* S-site-doped 2H-WS2 (P63/mmc) with an atomic ratio Te/(S + Te) of 2.08% (7.7×10²⁰ cm⁻³), bulk layered material, ordered neutral dopants, lattice constants fixed at pristine r2SCAN+rVV10 values, SOC neglected: HSE06 on r2SCAN+rVV10 geometries (remark: not checked against measurements) energy of the conduction valley at 0.25 of the way from K to H relative to the band edge (undoped host) 0.122 eV, change on doping in the energy of the conduction valley at 0.25 of the way from K to H relative to the band edge 0.066 eV
* Mo-site-doped 2H-MoSe2 (P63/mmc) with an atomic ratio Zr/(Mo + Zr) of 4.17% (6.7×10²⁰ cm⁻³), bulk layered material, ordered neutral dopants, lattice constants fixed at pristine r2SCAN+rVV10 values, SOC neglected: LAK on r2SCAN+rVV10 geometries (remark: not checked against measurements) energy of the conduction valley at 0.25 of the way from K to H relative to the band edge (undoped host) 0.172 eV, change on doping in the energy of the conduction valley at 0.25 of the way from K to H relative to the band edge 0.015 eV, depth of the valence valley at K below the valence band edge (undoped host) 0.315 eV, change on doping in the depth of the valence valley at K below the valence band edge -0.069 eV
* Se-site-doped 2H-MoSe2 (P63/mmc) with an atomic ratio I/(Se + I) of 1% (3.2×10²⁰ cm⁻³), bulk layered material, ordered neutral dopants, lattice constants fixed at pristine r2SCAN+rVV10 values, SOC neglected: TASK on r2SCAN+rVV10 geometries (remark: not checked against measurements; its carriers are neither clearly free nor bound) energy of the conduction valley at 0.25 of the way from K to H relative to the band edge (undoped host) 0.032 eV, depth of the valence valley at K below the valence band edge (undoped host) 0.330 eV, change on doping in the depth of the valence valley at K below the valence band edge -0.008 eV
* W-site-doped 2H-WS2 (P63/mmc) with an atomic ratio Zr/(W + Zr) of 4.17% (7.7×10²⁰ cm⁻³), bulk layered material, ordered neutral dopants, lattice constants fixed at pristine r2SCAN+rVV10 values, SOC neglected: r2SCAN on r2SCAN+rVV10 geometries (remark: not checked against measurements; its carriers just fill a band of the ordered array, and might be free in a random alloy) energy of the conduction valley at 0.25 of the way from K to H relative to the band edge (undoped host) 0.168 eV, change on doping in the energy of the conduction valley at 0.25 of the way from K to H relative to the band edge 0.029 eV
* Se-site-doped 2H-MoSe2 (P63/mmc) with an atomic ratio I/(Se + I) of 2.08% (6.7×10²⁰ cm⁻³), bulk layered material, ordered neutral dopants, lattice constants fixed at pristine r2SCAN+rVV10 values, SOC neglected: HSE06 on r2SCAN+rVV10 geometries (remark: not checked against measurements; its carriers are neither clearly free nor bound) energy of the conduction valley at 0.25 of the way from K to H relative to the band edge (undoped host) 0.170 eV, depth of the valence valley at K below the valence band edge (undoped host) 0.272 eV, change on doping in the depth of the valence valley at K below the valence band edge -0.016 eV